{"formula": "Zr5SeO7", "sg": "R3m", "xc": "BLYP", "remark": "doubtful: it includes the strain energy of another functional's geometry", "excess enthalpy over a mechanical mixture of R-3m Zr5O8 and R-3m Zr5Se8 [meV atom⁻¹]": 74.28}